Crystal; Symmetry; System; Functional; Remark; Result
monolayer ZrS2 on a polar monolayer of α-In2Se3-type In2Te3; -; 2×2 on √3×√3 cells, rotated by 30°, the polar layer strained to fit, the polar layer's dipole towards ZrS2, which lies on its fourfold side; r2SCAN+rVV10; "not checked against measurements; rough, as the gap is nearly or fully closed; a negative gap means that bands overlap"; theoretical band-gap energy 0.0 eV
gaseous AuMe(PF3); -; name: methyl(trifluorophosphine)gold; G0W0@ωB97X-D3(BJ)//ωB97X-D3(BJ); not checked against measurements; "E_B of occupied level 7 (numbered from the HOMO, degenerate levels grouped) 17.1 eV; E_B of occupied level 8 (numbered from the HOMO, degenerate levels grouped) 18.2 eV; E_B of occupied level 9 (numbered from the HOMO, degenerate levels grouped) 19.6 eV; E_B of occupied level 10 (numbered from the HOMO, degenerate levels grouped) 20.3 eV; E_B of occupied level 11 (numbered from the HOMO, degenerate levels grouped) 21.4 eV; E_B of occupied level 12 (numbered from the HOMO, degenerate levels grouped) 23.4 eV"
amorphous In-Ga oxide (In:Ga = 1:1); -; "O atom (bonded to 2 In and 1 Ga; 3.33 Å from the defect) at an O vacancy (charge 0; the missing O was bonded to 1 In and 2 Ga; nearest metals Ga at 1.4 Å, In at 1.9 Å, Ga at 2.2 Å, In at 3.6 Å and Ga at 3.7 Å)"; r²SCAN; "such values missed their lab check; a learned potential made the glass"; "electric quadrupole coupling constant C_Q of the O-17 nucleus 3.74 MHz; quadrupole asymmetry parameter η 0.62"
V_O near the a-HfO2/a-SiO2 interface, model 2; -; 1.2 Å into the amorphous SiO2 from interface 1, total charge 0, reaction: Si-Si + H2 → Si-H + H-Si; HISS + transition-state theory with a kT/h prefactor; "one path at one site in one model; an end point may not be fully relaxed; may include a change elsewhere in the stack; the path dips below its end; the products have a lower arrangement; not checked against measurements"; "log10 k_r (s⁻¹, ZPE-corrected, T = 125 °C) -13.8; log10 k_r (s⁻¹, ZPE-corrected, T = 400 °C) -2.6"
B-niobium pentoxide; -; Pt interstitial (Pt_{i}); r2SCAN with HSE06 band edges; "a lower state may be missing; spin-orbit coupling matters here, and is left out; less sure for a partly filled d or f shell; an unsure finite-size correction; a charge may not be stable; the host's gap is unsure"; "(4+/5+) CTL above the VBM 0.68 eV; (4+/5+) CTL below the CBM 3.38 eV"
amorphous phase of In-Ga-Zn-O with 1:4:1 cation stoichiometry; -; "Zn atom (bonded to 4 O; 3.65 Å from the defect) at an O vacancy (charge 0; the missing O was bonded to 3 Ga; nearest metals Ga at 2.2 Å, Ga at 2.3 Å, Ga at 2.3 Å, Zn at 2.8 Å and Ga at 3.1 Å)"; HSE06 on r2SCAN geometries; "such values missed their lab check; a learned potential made the glass; includes a lasting rearrangement of the glass"; ⁶⁷Zn quadrupolar coupling constant C_Q -29.6 MHz
Zn-on-Hf substitutional defect near the amorphous HfO2/amorphous In3GaZn2O8 heterointerface; -; 2.0 Å into the amorphous HfO2 from interface 1, at a site bonded to 8 O; HSE06; "one site in one model; includes a wider rearrangement of the stack; involves a charge at which the stack's own anions bond to each other; not converged with the cell's size; this method missed its lab check"; "spacing of the (q/q−1) and (q+1/q) charge transition levels, U_eff = ε(q/q−1) − ε(q+1/q), at q = +1 -1.07 eV; spacing of the (q/q−1) and (q+1/q) charge transition levels, U_eff = ε(q/q−1) − ε(q+1/q), at q = 0 1.08 eV; spacing of the (q/q−1) and (q+1/q) charge transition levels, U_eff = ε(q/q−1) − ε(q+1/q), at q = -1 -0.46 eV"
β-gallium oxide; -; substitutional Sn impurity at the Ga site complexed with a Ga vacancy defect (Sn_{Ga}–v_{Ga}), charge 0, spin 1, on the Ga site with 4 O at a mean 1.84 Å and the Ga site with 4 O at a mean 1.84 Å, about C2h symmetry, nucleus: O with 2 Ga at 1.98 Å, with the most spin, mean of 2 alike; DD-PBE0 on HSE06 geometries; -; "¹⁷O isotropic hyperfine coupling constant -23.6 MHz; anisotropic ¹⁷O hyperfine coupling constant b (A∥ = a + 2b) -68.2 MHz; e²qQ/h for ¹⁷O -14.9 MHz; Voronoi atomic spin population ρ 0.942 electrons"
reaction TiCpCl3* → TiCl3* + (Cp)* on Si-terminated C54-TiSi2(111) precovered with 3.7 N(CH3)2 per nm²; -; 1.36 nm² cell; harmonic transition-state theory on optB88-vdW//rev-vdW-DF2; "the same calculation in rev-vdW-DF2 missed its lab check on clean surfaces' barriers; the surface itself rearranges; the layer rearranges into a higher form than its reference, and a lower one may exist; a lower path may have been missed; only an estimate, as no saddle converged; may be too fast, as any rise to the separated fragments isn't counted"; "log10 of the forward rate constant in s⁻¹ at 200 °C -20.3; log10 of the forward rate constant in s⁻¹ at 300 °C -14.5; log10 of the forward rate constant in s⁻¹ at 400 °C -10.5; common logarithm of the reaction probability per surface collision from the gas phase at 300 °C, layer blocking not included -24.1"
orthorhombic zirconium disilicide; Cmcm; unsupported (010) film with a thickness of 0.99 nm, made, 6 atomic layers, both faces Si-terminated and cut 2.14 Å above the next Zr layer; RPBE on rescaled r2SCAN geometries; this method missed its lab check on elements' work functions; electron work function 5.19 eV
amorphous phase of In-Ga-Zn-O with 2:3:1 cation stoichiometry; -; "O atom (of a hydroxyl; neighbours Ga at 1.91 Å (which has 5 O), In at 2.37 Å (6 O); H at 0.974 Å; 0.97 Å from the defect) at interstitial H (charge +1; as a hydroxyl; nearest metals Ga at 2.3 Å, Ga at 2.6 Å, In at 2.6 Å, In at 3.0 Å and Ga at 3.0 Å), 1 eV broadening, energy scale calibrated to ZnO's measured peak"; r2SCAN with half a core hole; "not checked against measurements; a learned potential made the glass"; "oxygen K-edge photoabsorption cross section at peak 1 of 3 0.67 Mb; X-ray absorption cross-section σ at the 2nd of 3 O K-edge peaks 1.25 Mb; O K-edge NEXAFS cross section at the 3rd of 3 maxima 1.09 Mb"
F adsorbed on clean GaAs(110), coverage 17.7 nm⁻²; -; reaction HF(g) → F(surface) + 1/2 H2(g), 1.35 nm² cell; HSE06//r2SCAN+rVV10; "r2SCAN+rVV10 missed its lab check on metals; a rebuilt layer, which a real surface needn't reach"; mean differential reaction energy over the range from zero to this coverage -0.35 eV
SiHCl3/CO-covered tetragonal WSi2(112) (Si-terminated, 9.6 CO/nm²); -; 1.24 nm² cell; RPBE//rev-vdW-DF2; "the same calculation in rev-vdW-DF2 missed its lab check on clean surfaces; the surface itself rearranges; the layer rearranges into a lower form than its reference; the layer has a lower arrangement that the search missed; the search may have missed a lower arrangement of the layer; may include a further rebuilding of the surface; the layer is metastable"; "adsorbate binding energy (negative = attractive) 0.41 eV; ΔΔE_ads vs. clean surface (positive = weaker binding) 0.18 eV"
NiF2(110); -; reaction Ni(C2H5)2* → Ni vacancy + Ni(C2H5)2(g) at a top Ni atom (originally bonded to 5 F), 1.20 nm² cell; rev-vdW-DF2//r2SCAN+rVV10; "not checked against measurements; electrons also move or pair; its electronic state is in doubt"; desorption energy of the volatile etch product 2.28 eV
quartz (silica); P3221; substitutional P impurity at the Si site complexed with a substitutional Sn impurity at the Si site (P_{Si}–Sn_{Si}), net spin 1 μB at charge 0 and 0 μB at charge -1, in a metastable form at charge -1; r2SCAN + one-dimensional multiphonon theory with HSE06 coupling; such values missed their lab check badly, and real capture can be far faster; direct MPE electron capture cross section at 300 K (initial charge 0) 4.2e-15 cm²
amorphous phase of In-Ga-Zn-O with 3:2:1 cation stoichiometry; -; "O atom (of a hydroxyl; neighbours Ga at 1.93 Å (which has 4 O), In at 2.15 Å (5 O), In at 2.52 Å (6 O); H at 0.996 Å; 1.0 Å from the defect) at an O vacancy holding two H (charge +2; as one H on metal and a hydroxyl; the missing O was bonded to 3 In and 1 Ga; nearest metals In at 2.1 Å, In at 2.2 Å, Ga at 2.4 Å, In at 2.4 Å and Ga at 3.7 Å)"; HSE06 on r2SCAN geometries; "such values missed their lab check; a learned potential made the glass"; "electric quadrupole coupling constant C_Q of the O-17 nucleus -4.44 MHz; quadrupole asymmetry parameter η 0.49"
cubic La2O3; Ia-3; S on O's site; r2SCAN with HSE06 band edges; -; "zero-phonon line (ZPL) for electron capture at q = +2 2.81 eV; relaxation energy for electron capture in charge state +2 2.04 eV; average phonon energy ⟨ħω⟩ for electron trapping at a defect of charge +2 43 meV; lower-bound Huang-Rhys factor for capture of an electron by the defect with charge +2 47.0; configuration-coordinate crossing-point barrier for electron capture by the +2 charge state 0.07 eV"
bare Ni(111); -; "Co atom (in C6H5CoO; bonded to 6 C, and to 2 Ni of the surface) of the adsorbed product of the step CoCp(CO)2 → Co(C5H5)(CO)* + CO*, coverage 1.20 per nm²"; r2SCAN on r2SCAN+rVV10 geometries; the product may have lower forms; "initial-state Bader charge of Co (no core hole) 0.51 e; QTAIM charge of Co in the presence of the core hole, including the hole's charge 0.36 e; ground-state local spin moment of Co 0.65 Bohr magnetons; local spin moment of Co in the presence of the core hole 0.22 Bohr magnetons; Bader electrons gained by the adsorbate upon core-hole creation (overestimates the charge transfer) 1.03"
uncoated GaN(10-10) substrate; -; ordered monolayer of the sulfonic acid C10H5F17O3S (R-SO3H → RSO3* + H*, R = 1H,1H,2H,2H-perfluorodecyl, H* on a surface anion); optB88-vdW on rev-vdW-DF2 geometries; "not checked against measurements; a small difference, which magnifies errors"; "ΔE per added molecule (2.03 → 2.43 molecules/nm², ΔE < 0 favorable) -4.9 eV; ΔE per added molecule (2.43 → 3.04 molecules/nm², ΔE < 0 favorable) -5.6 eV"
insertion RuCl4(g) + SiF2(g) → Ru(SiClF2)Cl3(g); -; -; ωB97X-D3(BJ); -; "ruthenium–chlorine distance across the broken bond in the product 3.55 Å; Mayer's bond order for the ruptured ruthenium-chlorine bond in the reaction product 0.05; distance between the newly bonded Ru and Si atoms in the product 2.25 Å; Ru-Si Mayer BO (bond formed, product) 1.07; distance between the newly bonded Si and Cl atoms in the product 2.02 Å; Si-Cl Mayer BO (bond formed, product) 1.21"
bond scission in Ta(NH3)I5* to give TaI5* and NH3* on the N-terminated ε-TaN(10-11) slab; -; -; harmonic transition-state theory on RPBE//rev-vdW-DF2; "the path may rise further; only an estimate, as no saddle converged; a reactant or product has no intact minimum; further bonds break past the saddle"; "log10 of the forward rate constant in s⁻¹ at 200 °C 13.0; log10 of the forward rate constant in s⁻¹ at 300 °C 13.0; log10 of the forward rate constant in s⁻¹ at 400 °C 13.0"
monoclinic HfO2(001) after amination, with 3.8 bridging NH2 and 3.8 bridging OH per nm²; -; etch step *Hf + *OH + HF(g) + NH3(g) → *Hf-F + H2O(g) + NH3(g) (HF turning OH into H2O, with NH3 as the proton's relay), 1.06 nm² cell; r2SCAN+rVV10; "not checked against measurements; a higher saddle may lie on the way; other bonds change too; the barrier may be largely the molecule's release from another site; the path doesn't form the gaseous product; the surface is metastable, as it has a lower form"; highest overall barrier between any state and a later state, with the desorption step counted 1.58 eV
non-crystalline GeSe; -; reaction Ge-Ge + NH3 → Ge-NH2 + H-Ge of one molecule with one Ge-Ge bond, at one 2.64 Å bond picked as typical, with the attacked Ge bonded to 2 Se and 1 Ge, and the leaving Ge to 2 Se and 2 Ge at angles of 109°, 111° and 131° to the bond; transition-state theory on r2SCAN+rVV10; "not checked against measurements; a learned potential made the glass; other bonds change too; includes a lasting rearrangement of the glass; no tunnelling or back reaction"; "base-10 logarithm of the per-bond reaction rate in s⁻¹ under equilibrium with the gas phase (p = 1 bar, T = 400 °C) -11.7; base-10 logarithm of the per-bond reaction rate in s⁻¹ under equilibrium with the gas phase (p = 1 bar, T = 900 °C) -4.4"
SiO2 film on a relaxed Si0.25Ge0.75(001) substrate; -; "Ge dangling bond (backed by two Si and one Ge) (charge 0; spin moment 1 μB; 0.9 Å into the Si0.25Ge0.75 from the interface; nearest its centre are Ge at 0.0 Å, Si at 2.4 Å and Si at 2.4 Å) in a stack"; PBEsol on HSE06 geometries; "atoms' shifts narrowly missed their lab check; one small model of the interface; the alloy is an ordered stand-in"; "change in initial-state O 1s binding energy caused by the defect at one atom 3.7 Å from its centre -0.01 eV; change in initial-state Si 2p binding energy caused by the defect at one atom 3.8 Å from its centre 0.00 eV; mean defect-induced chemical shift of the germanium 2p binding energy (initial state, 2 atoms at 3.9 Å from the defect centre) -0.01 eV; change in initial-state Si 2p binding energy caused by the defect at one atom 3.9 Å from its centre 0.00 eV; change in initial-state Ge 2p binding energy caused by the defect at one atom 4.0 Å from its centre 0.00 eV; change in initial-state Ge 2p binding energy caused by the defect at one atom 4.1 Å from its centre 0.01 eV"
BP (F-43m) with C on 6.25% of the P sites (2.7×10²¹ cm⁻³); -; periodic array of neutral dopants, at the undoped r2SCAN lattice, no spin-orbit coupling; TASK on r2SCAN geometries; the same calculation in HSE06 missed its lab check; "theoretical bandgap shift of the undoped host with the same number of holes and a uniform compensating background 0.040 eV; optical mass of the pristine host at the same hole density with compensating jellium 0.404 m0; unscreened plasma energy of the undoped host at the same hole concentration with a jellium background 3.02 eV"
isolated Pd atom adsorbed on the bare (101) facet of anatase TiO2; -; -; HSE06//r2SCAN+rVV10; the same calculation in r2SCAN+rVV10 missed its lab check on barriers; "lowest hopping diffusion barrier 0.020 eV; E_a for hopping along the second-fastest diffusion direction 0.020 eV"
amorphous In-Zn oxide (In:Zn = 2:1); -; mean spectrum of 8 random O atoms, defect-free, quenched sample 2, 1 eV broadening, energy scale calibrated to ZnO's measured peak; r2SCAN with a full core hole; "such values missed their lab check; a learned potential made the glass"; "O K-edge absorption threshold (taken at a cross-section of 0.25 Mb) 531.43 eV; O K-edge XAS intensity-weighted average energy (IWAE, 528–548 eV) 538.39 eV; location of the 1st of 2 maxima in the O K-edge absorption cross-section 533.2 eV; O K-edge absorption peak energy (2nd of 2 peaks) 537.4 eV"
the reaction MoO2I2* → MoO2I* + I* on Mo(110) precovered with 8.9 C per nm²; -; 1.12 nm² cell; optB88-vdW//rev-vdW-DF2; "the same calculation in rev-vdW-DF2 missed its lab check on clean surfaces' barriers; the surface itself rearranges; the layer rearranges into a higher form than its reference, and a lower one may exist; the layer has a lower arrangement that the search missed; may include a further rebuilding of the surface"; E_a of the reverse step, with the products adsorbed apart as the reference 0.35 eV
bare Cu(100); -; "C atom (in CO; bonded to O, and to 4 Cu of the surface) of the adsorbed product of the step CoCp(CO)2 → Co(C5H5)(CO)* + CO*, coverage 0.99 per nm²"; r2SCAN ΔSCF on r2SCAN+rVV10 geometries; "not checked against measurements; the product may have lower forms"; "vacuum-referenced C 1s binding-energy shift ΔE_b (adsorbate-free work function φ added) from C attached to O and Co in gaseous (η⁵-C₅H₅)Co(CO)₂ -2.74 eV; initial-state part of the C 1s shift (relative to C bonded to O and Co in gaseous CoCp(CO)2, after adding the adsorbate-free surface's work function) 0.76 eV; final-state (screening) part of the C 1s shift (relative to C bonded to O and Co in gaseous CoCp(CO)2, after adding the adsorbate-free surface's work function) -3.50 eV"
amorphous In-Ga oxide (In:Ga = 3:1); -; "O atom (bonded to 3 In; 2.44 Å from the defect) at an O vacancy holding two H (charge 0; as two H on metals; the missing O was bonded to 3 In and 1 Ga; nearest metals Ga at 2.1 Å, In at 2.2 Å, In at 2.2 Å, In at 2.3 Å and In at 3.6 Å)"; r²SCAN; "not checked against measurements; a learned potential made the glass; with the core hole its sign may differ"; "initial-state O 1s core-level binding energy shift relative to the O average in the defect-free film -0.35 eV; ΔE_B(O 1s, initial state) with respect to the same site in the defect-free cell 0.04 eV"
gaseous ScH2(OH); -; name: dihydrido(hydroxo)scandium; G0W0@ωB97X-D3(BJ)//ωB97X-D3(BJ); not checked against measurements; "E_B of occupied level 1 (numbered from the HOMO, degenerate levels grouped) 9.7 eV; E_B of occupied level 2 (numbered from the HOMO, degenerate levels grouped) 10.5 eV; E_B of occupied level 3 (numbered from the HOMO, degenerate levels grouped) 12.3 eV; E_B of occupied level 4 (numbered from the HOMO, degenerate levels grouped) 17.0 eV; E_B of occupied level 5 (numbered from the HOMO, degenerate levels grouped) 30.3 eV; E_B of occupied level 6 (numbered from the HOMO, degenerate levels grouped) 39.8 eV"
clean (0001) surface of ruthenium; -; "band of the bend of CH bonded to two C and Ru (mixed with the bend of CH bonded to two C; skeletal bend at CH bonded to two C and Ru; the 5th highest in wavenumber of 6 such; 2 modes per cell) at the reacting site before the step C5H5* + H* → CpH (earlier: CpH dissociates at a bond to H), 1.0 nm² cell"; rev-vdW-DF2; such values missed their lab check in r2SCAN+rVV10; intensity-weighted band centre (harmonic) 759 cm-1